## monoclinic ZrO2, F_i–La_Zr pair, charge -2, atom: F with 3 Zr at 2.25 to 2.81 Å, 8 O at 2.38 to 2.87 Å and 1 La at 2.48 Å, part of the defect
HSE06 ΔSCF on r²SCAN geometries results
remark: such values missed their lab check, which had only other elements
F 1s BE shift referenced to the fluorine-on-oxygen defect with charge +1: -1.95 eV